Calculated properties

The Y_{Hf}-Ta_{Hf} associate in monoclinic HfO2 (P21/c, No. 14) (charge -1, spin 1/2, about C1 symmetry, nucleus: Ta with 7 O at 2.00 to 2.24 Å, part of the defect and with the most spin) was studied in HSE, where its atomic spin population (Voronoi partitioning) equals 0.679 electrons, its l = 0 projected spin population in the atom's PAW sphere equals 0.079 electrons, its net p-electron spin within the atom's projector augmented-wave sphere equals 0.001 electrons, its d contribution to the site's PAW-sphere spin magnetisation equals 0.673 electrons and its N_f↑ − N_f↓ in the atom's PAW sphere equals 0.001 electrons.
Within PBEsol on r2SCAN geometries, Zn migration by the vacancy mechanism in Mo3Si (Pm-3n) (on Mo's site, paired with a vacancy of Mo) (remark: the same calculation in r2SCAN missed its lab check; an upper bound) is found to have an extrinsic diffusion activation energy (fixed vacancy concentration) of 1.83 eV.